Simulation summary

crystal  case  theory  length of the new C-O bond in the product [Å]  length of the new H-O bond in the product [Å]
silanol-terminated SiO$_{2}$(101) in the α-cristobalite structure, α$_{OH}$ = 4.9 OH/nm² (single silanols only)  reaction O-SiMe2(NMe2)* + O3 → O-SiMe(NMe2)(CH2-OOOH)* (oxidant's insertion; following O-H* + SiMe2(NMe2)2 → O-SiMe2(NMe2)* + HNMe2; the grafted Si is bonded to one O of the surface), 1.63 nm² cell  r²SCAN+rVV10  1.44  0.97